First-principles data

Within LDA, Ti3Pd2PtGe2Si (Amm2) (remark: doubtful: it includes the strain energy of another functional's geometry) is found to have an enthalpy of formation of -0.8 eV/atom.